Computed values

According to scalar-relativistic r²SCAN, an isolated pair of neutral Be and Zn atoms (lowest electronic state found, positive if the Zn end is positive) has a μ(R = 1.4 Å) of 0.85 D, a μ(R = 1.5 Å) of 0.85 D, a μ(R = 1.6 Å) of 0.85 D, a μ(R = 1.8 Å) of 0.45 D, a μ(R = 2 Å) of 0.42 D and a μ(R = 2.2 Å) of 0.41 D.

At the PBE0-D3(BJ) level, gaseous ZrCl3(dmae) (dmae: 2-dimethylaminoethoxo) shows an electric dipole moment of 6.98 D, a HOMO energy, E_HOMO of -8.40 eV, a calculated HOMO–LUMO gap of 6.67 eV, a zero-point correction of 393.5 kJ mol⁻¹, an absolute entropy at 298 K (standard state) of 487 J/(mol K) and a calculated harmonic wavenumber of the strongest IR absorption band of 1145 cm-1.

According to ωB97X-D3(BJ), gaseous MoO2(OSi(OSiH3)3)Br has an electric dipole moment of 2.37 D.

According to scalar-relativistic r²SCAN, the Mo + Au system (two neutral atoms in free space) (lowest electronic state located, positive if the negative end points away from Au) has a μ(R = 1.4 Å) of -0.62 D, a μ(R = 1.5 Å) of -2.10 D, a μ(R = 1.6 Å) of -1.39 D, a μ(R = 1.8 Å) of -0.95 D, a μ(R = 2 Å) of -1.20 D and a μ(R = 2.2 Å) of -1.73 D.

At the ωB97M-V without VV10//ωB97X-D3(BJ) level, gaseous ZnMe(CH2tBu) (name: methyl(neopentyl)zinc) shows an electric dipole moment of 0.28 D.

At the ωB97M-V without VV10//ωB97X-D3(BJ) level, gaseous Ir(MeCp)(chd) (name: (1,3-cyclohexadiene)(methylcyclopentadienyl)iridium) shows an electric dipole moment of 1.22 D.

At the PBE0-D3(BJ) level, gaseous [AlBr3]2 shows an electric dipole moment of 0.07 D, a HOMO energy, E_HOMO of -8.62 eV, a calculated HOMO–LUMO gap of 7.10 eV, a zero-point correction of 21.3 kJ mol⁻¹, an absolute entropy at 298 K (standard state) of 515 J/(mol K) and a calculated harmonic wavenumber of the strongest IR absorption band of 381 cm-1.

According to scalar-relativistic r²SCAN, the C + Ta system (two neutral atoms in free space) (lowest electronic state located, positive if the negative end points away from Ta) has a μ(R = 0.2 Å) of 0.47 D, a μ(R = 0.25 Å) of 1.14 D, a μ(R = 0.3 Å) of 1.25 D, a μ(R = 0.35 Å) of 1.09 D, a μ(R = 0.4 Å) of 0.75 D and a μ(R = 0.45 Å) of 0.58 D.